First-principles data

When Hg2SeTe [P3m1] (same cell size and shape as Cd2SeTe) is calculated with HSE, the calculated band gap Eg is 0.00 eV.
We ran HSE on MgZnCd2Te4 [Cm] (-3% biaxial strain in the (010) plane) and found that its calculated band gap Eg is 1.90 eV.
When NbPd2Al [P4/mmm] (P = 6 GPa) is calculated with HISS, the average volume per atom is 14.5 Å³ per atom.
We ran GGA-PBEsol on Cu [Fm-3m] (+2% uniaxial strain along [001]) and found that its resistivity ρ at 300 K is 1.7 μΩ cm. When unstrained Cu (Fm-3m) is measured, the resistivity is 1.72 μΩ cm (OFHC copper).